Computed values

We ran harmonic transition-state theory on r²SCAN+rVV10//rev-vdW-DF2 on Si$_2$H$_6$(ads) → 2 SiH$_3$(ads) on Mo(321) with 7.2 preadsorbed Cl atoms per nm² (1.11 nm² cell) (remark: the same calculation in rev-vdW-DF2 missed its lab check on clean surfaces' barriers; the layer rearranges into a higher form than its reference, and a lower one may exist; only an estimate, as no saddle converged) and found that its log10 of the backward rate constant in s⁻¹ (300 °C, per site at unit coverages) is -16.2 and its log10 of the reaction probability per collision from the gas (300 °C, if the layer doesn't block it) is 0.0.
When the reaction AlH(CH3)2* → AlH(CH3)* + CH3* on Al/Ni-terminated NiAl(110) precovered with 3.0 Me-amd per nm² (1.64 nm² cell, Me-amd: N,N'-dimethylacetamidinate) is calculated with harmonic transition-state theory on RPBE//rev-vdW-DF2 (remark: the barrier may be too high, as the path starts above the reactants' lowest state; the layer rearranges into a higher form than its reference, and a lower one may exist), the log10 of the backward rate constant in s⁻¹ (300 °C, per site at unit coverages) is 3.7 and the log10 of the reaction probability per collision from the gas (300 °C, if the layer doesn't block it) is -23.8.
We ran harmonic transition-state theory on RPBE//rev-vdW-DF2 on the reaction H2O* → OH* + H* on Ru(0001) precovered with 6.9 CH3 per nm² (1.02 nm² cell) and found that its log10 of the backward rate constant in s⁻¹ (300 °C, per site at unit coverages) is 7.3.
We ran harmonic transition-state theory on r²SCAN+rVV10//rev-vdW-DF2 on the reaction cyclo[CH(O)CHCHCHCHCH]* + O* → cyclo[CCHCHCH(O)CHCH]* + OH* on Ir(100) (remark: the same calculation in rev-vdW-DF2 missed its lab check on barriers; the barrier may be too low, as DFT didn't follow the whole path) and found that its log10 of the backward rate constant in s⁻¹ (300 °C, per site at unit coverages) is 1.2.